First-principles data

NH₂- and NH-covered beta-phase Si₃N₄(0001) (6.0 and 6.0 per nm², respectively), surface N atom (bonded to 2 H and 2 Si; donating 2 H bonds to N; 1.4 Å below the adsorbate-free surface's top heavy atom) beside the adsorbed product of the step N-H* + WCl5 → N-WCl4* + HCl, adsorbed at an areal density of 0.67/nm² by r²SCAN+rVV10 (remark: the product may have lower forms) → smallest bond length d(N–H) 1.03 Å, max. N-H bond distance 1.05 Å, smallest bond length d(N–Si) 1.81 Å, max. N-Si bond distance 1.84 Å, minimum d(H···A) for hydrogen bonds donated to N 1.89 Å